DFT results

## magnesium oxide (MgO), (110) surface, 22.3 Å film
HSE06 hybrid DFT results
calculated band gap: 3.55 eV
experiment: bulk MgO (rock-salt, Fm-3m): band gap = 7.8 eV (approximate)